Computed values

Compound & Symmetry & System & Functional & Remark & Result \\
\hline
HfO$_{4}$Zr & Pc & pair made of interstitial oxygen and hafnium-site silicon ($\mathrm{O_{i}}$–$\mathrm{Si_{Hf}}$), ordered alloy, lowest-energy configuration for each charge state & DD-r2SCAN & not checked against measurements & V$_{rel}$ (q = +2, E$_{F}$ = VBM) 8.2 Å³; relaxation volume for q = +2, E$_{F}$ at the CBM 12.5 Å³; change in formation energy per unit tensile biaxial strain in the (001) plane for charge state +2 with the Fermi level at the valence band maximum -163 meV/%; first derivative of the defect formation energy with respect to tensile strain, [100] uniaxial stress, q = +2, Fermi level pinned at the top of the valence band -103 meV/% \\
B2 NiAl & Pm-3m & Au on Al's site & r²SCAN & not checked against measurements & V$_{rel}$ 4.7 Å³; dE_f/dε for biaxial strain in the (001) plane, tension positive -38 meV/%; ∂E$_{form}$/∂ε for [100] uniaxial loading with free lateral relaxation, tensile strain positive -11 meV/% \\
wurtzite OZn & P6$_{3}$mc & pair made of the zinc vacancy and oxygen-site nitrogen ($\mathrm{V_{Zn}}$–$\mathrm{N_{O}}$), lowest formation energy configuration for each q & DD-r2SCAN & not checked against measurements & V$_{rel}$ (q = -2, E$_{F}$ = VBM) 2.7 Å³; relaxation volume for q = -2, E$_{F}$ at the CBM -2.3 Å³; change in formation energy per unit tensile biaxial strain in the (001) plane for charge state -2 with the Fermi level at the valence band maximum -16 meV/%; strain derivative of the defect formation energy for uniaxial stress along [100] (tensile strain positive), charge state -2, E$_{F}$ at the VBM, minimum over defect orientations -19 meV/%; formation energy change per unit tensile strain under [100] uniaxial stress, highest value over orientations, q = -2, E$_{F}$ at the valence band maximum 3 meV/% \\
monoclinic ZrO2 & P21/c & interstitial He, in the lowest form on its migration path & HSE06 & not checked against measurements & relaxation volume ΔV$_{rel}$ of the 0 charge state 2.3 Å³ \\
3C-Ag & - & substitutional vanadium & RPBE & the same calculation in PBEsol missed its lab check & V$_{rel}$ -1.8 Å³; dE_f/dε for biaxial strain in the (111) plane, tension positive 10 meV/%; ∂E$_{form}$/∂ε for [100] uniaxial loading with free lateral relaxation, tensile strain positive 1 meV/% \\
rutile GeO2 & P42/mnm & Cu on Ge's site, in its lowest form at each charge & DD-r2SCAN & not checked against measurements & V$_{rel}$ (q = -1, E$_{F}$ = VBM) 2.1 Å³; relaxation volume for q = -1, E$_{F}$ at the CBM -6.3 Å³ \\
cubic CaF$_{2}$ & - & fluorine vacancy ($\mathrm{V_{F}}$), lowest formation energy configuration for each q & r²SCAN & not checked against measurements & relaxation volume ΔV$_{rel}$ of the 0 charge state 1.1 Å³ \\
monoclinic HfO$_{2}$ & P2$_{1}$/c & silver at an interstitial site ($\mathrm{Ag_{i}}$), in the most stable geometry along its diffusion pathway & HSE06 & a rival form or path lies close; not checked against measurements & V$_{rel}$ (q = +1, E$_{F}$ = VBM) 11.1 Å³; relaxation volume for q = +1, E$_{F}$ at the CBM 11.1 Å³ \\